Calculated properties

At the DFT (r2SCAN) level, an O atom (bonded to 3 In and 1 Ga at 1.88 to 2.54 Å) in amorphous InGaZnO₄ (melt-quench model no. 2, without defects) (remark: such values missed their lab check; a learned potential made the glass) shows a C_Q (e²qQ/h) of ¹⁷O of 3.67 MHz and an EFG asymmetry parameter η of 0.67.